Computed values

PBE gives Fe₂NiRu (P4/mmm) (at a pressure of 5 GPa) a mean atomic volume of 11.8 Å³ per atom.